First-principles data

DFT (r2SCAN) gives Eu2ZnP2 in No. 36 a reflectance (450 nm) of 35 %, a reflectance (550 nm) of 31 %, a reflectance (633 nm) of 28 % and a reflectance (650 nm) of 28 %.
DFT (r2SCAN) predicts that ZrRhAg2 in I4/mmm has a nearest neighbours (Ag–Ag) of 2.72 Å and a nearest neighbours (Zr–Rh) of 2.72 Å.
DFT (r2SCAN) predicts that KNa(OH)2 in No. 140 has a nearest neighbours (O–H) of 0.96 Å, a nearest neighbours (Na–O) of 2.27 Å and a nearest neighbours (K–O) of 2.94 Å.
DFT (r2SCAN) predicts that Ca3MgSn in No. 63 has a mean Bader basin volume (Ca) of 17.9 Å³, a mean Bader basin volume (Mg) of 41.5 Å³ and a mean Bader basin volume (Sn) of 57.2 Å³.